Formula & Space group & System & Functional & Remark & Result \\
\hline
monoclinic Y$_{2}$AgP$_{2}$O & #12 & - & r²SCAN & - & convex hull distance ΔE$_{hull}$ 92 meV atom⁻¹; crystal binding energy relative to isolated atoms 5.28 eV per atom; density 5.39 g cm⁻³ \\
orthorhombic C$_{5}$H$_{5}$Cl$_{2}$N$_{3}$ & #45 & - & r2SCAN+rVV10 shifted to the HSE06 gap & - & direct absorption edge (α = 1 μm⁻¹) 3.82 eV; calculated absorption threshold measured from the band-gap energy 0.16 eV; direct absorption edge (α = 10 μm⁻¹) 3.88 eV; direct optical absorption coefficient α at λ = 589 nm 0.00 per μm; limiting efficiency of a 0.5-micrometre-thick solar cell based on the direct absorption spectrum 0.2 % \\
hexagonal Ti$_{5}$MnSn$_{3}$ & #193 & - & r²SCAN & - & occupation n_3d per Ti atom 3.0; titanium 3d band centre (filled states only, Fermi level at zero) -1.43 eV; occupation n_3d per Mn atom 5.9; manganese 3d band centre (filled states only, Fermi level at zero) -1.84 eV; occupation n_5s per Sn atom 1.4; tin 5s band centre (filled states only, Fermi level at zero) -7.95 eV \\
tetragonal LaTaO$_{4}$ & #88 & - & r²SCAN & - & atomization energy per atom with SOC 7.29 eV per atom \\
tetragonal NiAgZn$_{2}$ & #123 & - & r²SCAN & - & energy width ΔE of the hyperbolic window 0.00 eV; mean interband ε″ (800–2500 nm) 12 \\
C12H18 & R-3 & - & r2SCAN+rVV10 shifted to the HSE06 gap & - & long-wavelength refractive index 1.74; electronic contribution to the dielectric constant 3.01; RI at 589 nm 1.77; long-wavelength Δn 0.248; Δn(589 nm) 0.283; Abbe coefficient 27 \\
ThRuAsN & P4/nmm & - & r²SCAN & - & EFG tensor eigenvalue V$_{zz}$ for Th 16.5 ×10²¹ V/m²; (V$_{xx}$ − V$_{yy}$)/V$_{zz}$ at the Th site 0.00; absolute value of eQV_zz/h at the thorium nucleus 1237 MHz; position of the highest-frequency peak in the thorium NQR spectrum 371 MHz; EFG tensor eigenvalue V$_{zz}$ for Ru 4.38 ×10²¹ V/m²; (V$_{xx}$ − V$_{yy}$)/V$_{zz}$ at the Ru site 0.00 \\
Ba2Pd2In & Fdd2 & - & r²SCAN & - & imaginary part of the dielectric constant due to interband transitions at 3 eV 7.9; imaginary part of the dielectric constant due to interband transitions at 5 eV 4.6 \\
Co4RhPd & F-43m & - & r²SCAN & metallic, and in good metals electrons carry most of the heat & B/G 2.53; longitudinal sound velocity v$_{L}$ 5.62 km s⁻¹; speed of sound (transverse waves) 2.86 km s⁻¹; Debye-averaged speed of sound 3.21 km s⁻¹; Θ$_{D}$ 414 K; minimum lattice thermal conductivity κ$_{min}$ 1.2 W/(m K) \\
rhombohedral Y$_{8}$NiSe$_{3}$S$_{4}$ & #166 & - & r²SCAN & - & sulfur 3p band centre (filled states only, Fermi level at zero) -5.27 eV \\
In2WO6 & P212121 & - & r2SCAN with spin–orbit coupling & - & spin splitting of the valence band 8 meV; spin splitting of the conduction band 27 meV; k-linear conduction-band spin-splitting coefficient 0.22 eV Å \\
monoclinic Rb$_{3}$TlCe$_{2}$Se$_{6}$ & #12 & - & r2SCAN+rVV10 & - & E$_{f}$ -1.59 eV per atom \\
Rh6Al5Si & Immm & - & r²SCAN & - & density of states at the Fermi level 0.33 per eV per atom \\
tetragonal Ru$_{2}$HfGa & #123 & - & r²SCAN & - & elastic shear modulus 94.9 GPa; modulus of elasticity 248 GPa; Poisson's ratio σ 0.31; density 12.4 g cm⁻³; modulus of hydrostatic compression 216 GPa; elastic anisotropy index Aᵁ 0.08 \\
BaAgBiS3 & P21/m & - & r2SCAN+rVV10 & - & CBM effective mass 0.42 m_e \\
rhombohedral CoIrF₆ & R-3 & - & r2SCAN+U shifted to the HSE06 gap & - & ordinary index n$_{o}$ at 589 nm (E ⊥ c) 1.99; index of refraction for c-polarized light (589 nm) 2.10 \\
triclinic MgZn$_{6}$Mn$_{12}$O$_{24}$ & #1 & - & r2SCAN+U & - & atomic volume 10.8 Å³ per atom \\
tetragonal VCu$_{5}$Al$_{2}$ & #123 & - & r²SCAN & - & occupation n_3d per V atom 4.0; vanadium 3d band centre (filled states only, Fermi level at zero) -1.79 eV; occupation n_3d per Cu atom 9.7; copper 3d band centre (filled states only, Fermi level at zero) -3.59 eV; occupation n_3p per Al atom 2.9; aluminum 3p band centre (filled states only, Fermi level at zero) -3.75 eV \\
rhombohedral SrCaPtAl & #160 & - & r2SCAN+rVV10 & - & imaginary part of the dielectric constant due to interband transitions at 0.5 eV 94; imaginary part of the dielectric constant due to interband transitions at 0.75 eV 23; imaginary part of the dielectric constant due to interband transitions at 1 eV 10; imaginary part of the dielectric constant due to interband transitions at 1.25 eV 9.8; imaginary part of the dielectric constant due to interband transitions at 1.5 eV 8.9; imaginary part of the dielectric constant due to interband transitions at 2 eV 6.9 \\
monoclinic NaCrZr$_{2}$F$_{11}$ & #12 & - & HSE & - & calculated band-gap energy 3.36 eV \\
MgTiNi2Sb2 & I-42d & 121Sb Mössbauer spectrum & r²SCAN & - & Sb isomer shift δ (vs. InSb) 2.51 mm/s; quadrupolar coupling constant at the Sb nucleus 1.55 mm/s; EFG tensor eigenvalue V$_{zz}$ for Sb -3.54 ×10²¹ V/m²; (V$_{xx}$ − V$_{yy}$)/V$_{zz}$ at the Sb site 0.65 \\
orthorhombic Cu$_{3}$Ag$_{2}$In$_{8}$ & #65 & - & r²SCAN & - & small-sphere absorption in water over the 400–700 nm range 8.2 μm²/μm³; small-sphere absorption in water over the 700–1350 nm range 2.3 μm²/μm³ \\
monoclinic C$_{4}$H$_{6}$PtS$_{6}$ & #14 & - & r2SCAN+rVV10 & - & E(VB) − E(VB−1) 0.00 eV \\
orthorhombic Y$_{3}$Ru & #63 & - & r²SCAN & - & mean Bader effective charge Q$_{B}$ of Y 0.99 e; mean Bader effective charge Q$_{B}$ of Ru -2.98 e \\